Calculated properties

Calculations on Cu3Hg2I7 (C2221) with r2SCAN+rVV10 yield a shear modulus G of 9 GPa and a Young's modulus of 24 GPa.
With r²SCAN, we obtain for SnV4O12 (No. 2) a ΔE_f of -2.34 eV per atom.
Calculations on La3SiTe2 (No. 139) with r2SCAN+rVV10 yield a ΔE_f of -1.52 eV per atom.
Calculations on Na2CaOs4P4 (No. 139) with r²SCAN yield a V/N of 17.3 Å³/atom.
Calculations on NaNiSn (101) (No. 62) with RPBE (remark: relaxed again to a volume 9% larger than its try's) yield an E_ad of O using RPBE of -0.05 eV, a CO adsorption energy (RPBE) of -1.60 eV and a RPBE-calculated ΔE_ads(O) − ΔE_ads(CO) of 1.55 eV.
Calculations on SrCu2Ga2 (I4/mmm) with r²SCAN yield a total magnetic moment per atom of 0.00 Bohr magnetons per atom.
Calculations on GdBiV5O14(PO4) (P1) with r²SCAN yield a shear modulus G of 20 GPa and a Young's modulus of 49 GPa.
Calculations on BiMg2ScMo6O24 (P21) with HSE06 yield a calculated E_g (direct) of 2.71 eV.
With the study of adsorption in BEEF-vdW (on RPBE's structures), we obtain for Rh5IrAs3 (031) (No. 44) a BEEF-vdW ensemble spread of the H* binding energy of 0.12 eV, a BEEF-vdW ensemble spread of the S* binding energy of 0.17 eV and a BEEF-vdW ensemble uncertainty in the adsorption energy difference between H and S of 0.10 eV.
Calculations on K4Bi2S (No. 12) with r2SCAN+rVV10 yield a calculated density of 4.22 g/cm^3, an energy relative to the most stable decomposition products of 44 meV atom⁻¹, an E_coh per atom of 2.47 eV per atom and an electronic DOS g(E_F) of 0.08 per eV per atom.
With r²SCAN, we obtain for TlPrF4 (No. 62) (remark: 4f moments left out) a total magnetic moment per atom of 0.00 Bohr magnetons per atom.
Calculations on KNi10Ge5 (001) (No. 123) with RPBE yield an E_ad of H using RPBE of 0.04 eV.
With r²SCAN, we obtain for SiAs2O5 (100) (No. 36) an ionization potential (IP) of 6.36 eV.
Calculations on Ti2PbO (No. 63) with r²SCAN yield a V/N of 17.1 Å³/atom.
With PBEsol, we obtain for In27As26I (No. 216) a ΔE_f of -0.17 eV per atom.
Calculations on the (201) surface of Sr2InSb2F (P42/mcm) with r2SCAN+rVV10 yield a γ_surf of 0.58 J/m².